DFT results

Compound & Symmetry & Functional & Remark & Debye temperature (elastic) [K] \\
\hline
K2Au2ZrTe4 & C222 & r²SCAN & - & 133.2 \\
As$_{4}$Bi$_{3}$SbSc$_{4}$Y$_{4}$ & R3m & PET-OMat-S (machine-learned potential) & - & 262.1 \\
CaLi$_{5}$SnZn$_{5}$ & Cm & PET-MAD-S 1.6 (machine-learned potential) & - & 226.9 \\
Ge$_{3}$Si$_{5}$Sn$_{2}$ & Cm & PET-OMAD-S (machine-learned potential) & - & 337.8 \\
CuGaGe$_{3}$ & P3$_{1}$21 & PET-OMat-S (machine-learned potential) & - & 233.5 \\
Pt$_{2}$Si$_{3}$Y$_{3}$ & Cmcm & PBEsol & - & 363.4 \\
As$_{3}$Rh$_{4}$SbZr$_{4}$ & P$\bar{4}$3m & HSE06 & - & 363.9 \\
Mg$_{2}$Mn$_{2}$SeTe$_{3}$ & Fmm2 & PBEsol & not the ground state & 178.0 \\